DFT results

| Crystal | Space group | Case | Method | Remark | Result |
|---|---|---|---|---|---|
| KVS2O8 | R-3 | neutral O interstitial, 36-atom cell | HSE06 | doubtful | calculated largest energy gap near the Fermi level 1.197 eV |
| monoclinic NbTa4N5 | Cm, no. 8 | - | HSE06 | - | DOS near EF (about ±0.4 eV) 0.027 states/eV per atom |
| cubic RaO(110) | Fm-3m, no. 225 | 16.0 Å thick | SCAN+rVV10 | - | conduction band minimum below the vacuum level 1.06 eV |
| MAX-phase GaTi2N | - | Bi substituting for Ti (BiTi), site fraction 1/16 | LDA | - | DOS near EF (about ±0.4 eV) 0.488 states/eV per atom |
| tetragonal InPt6Cr | P4/mmm, no. 123 | Pb substituting for In (PbIn), site fraction 1/4 | r²SCAN | - | energy of substitution 1.42 eV |
| cubic GaCuIrV | F-43m, no. 216 | - | PBEsol | - | lattice constant a 5.950 Å; volumetric mass density 11.87 g cm⁻³; average nearest-neighbor distance 2.576 Å; smallest interatomic separation 2.576 Å |
| monoclinic PtPd7Zr4Mg4 | Cm, no. 8 | - | SevenNet-l3i5 (machine-learned potential) | - | Hill shear modulus 26.34 GPa; Young's modulus (Voigt–Reuss–Hill average) 73.33 GPa; frequency of the highest optical mode at Γ in the computed cell 297.4 cm^-1; energy relative to the composition-weighted average of MgZrPd2 and MgZrPt2 in their P63/mmc forms -5.714 meV per atom; Poisson's ratio νH in the Hill approximation 0.392; longitudinal wave velocity of the polycrystalline aggregate 4.319 km/s |
| NaZr3O6 | Cm | - | SevenNet-0 (machine-learned potential) | - | enthalpy of formation -2.98 eV per atom |
| tetragonal InBa2O3Cl(100) | P4/nmm, no. 129 | 4.2 Å thick | PBEsol | - | E_vac − E_VBM 4.94 eV |
| rhombohedral SnTiCo2O6 | R3, no. 146 | - | r²SCAN | - | volumetric mass density 5.847 g cm⁻³; average nearest-neighbor distance 1.973 Å; lattice constant a 5.185 Å; unit-cell parameter c 13.92 Å; Ti–neighbour distance averaged over the 6 closest atoms 1.996 Å; Sn–neighbour distance averaged over the 6 closest atoms 2.083 Å |
| tetragonal In2AgNaTe4 | I-42m, no. 121 | Ge substituting for In (GeIn), site fraction 1/8 | r²SCAN | - | lattice constant a 6.431 Å; unit-cell parameter c 13.86 Å; average nearest-neighbor distance at the 4-coordinate dopant site 2.738 Å; per-atom volume change ΔV/V0 -0.439 % |
| CaMg4Ir | Pmma | - | mBEEF | - | DOS near EF (about ±0.4 eV) 0.481 states/eV per atom |